Simulation summary

AuRbTe (P6_3/mmc, #194), Ba_Rb defect, 1/8 substitution
functional: DFT-HSE06
remark: doubtful: it includes the strain energy of another functional's geometry
substitution energy E_sub: -0.76 eV

Ga3Nb2Pt (10-10) (P6_3/mmc, #194), film thickness 4.5 Å
functional: PET-MAD-S 1.6 (machine-learned potential)
specific surface energy: 1.77 J m⁻²

AsSc4SeTe3 (Cm, #8)
functional: DFT-PBEsol
volume: 24.6 Å³ per atom

Ba3CaO9Ru2 (P6_3/mmc, #194), Ca_i^0 defect, cell size N_atoms = 30
functional: evGW0@r2SCAN
remark: not the ground state; doubtful: a missing or small moment may come from starting with too little spin, or none
computed widest gap in the density of states around EF: 1.323 eV
computed energy gap between occupied and unoccupied states: 1.323 eV